Computed values

Compound, Case, Functional, Remark, E_max(proposed path) − E(separately adsorbed products) [eV]
reaction of adsorbed Si2H6 with adsorbed Cl to give adsorbed SiH3SiH2 and adsorbed HCl on Ir(111) pre-covered with 7.8 Cl atoms per nm², supercell area of 1.03 nm², rev-vdW-DF2, "this method missed its lab check on clean surfaces' barriers; a bond is so stretched that an adsorbate may be little more than its pieces; the layer rearranges into a higher form than its reference, and a lower one may exist; the search may have missed a lower arrangement of the layer; no saddle was found on the path", 1.32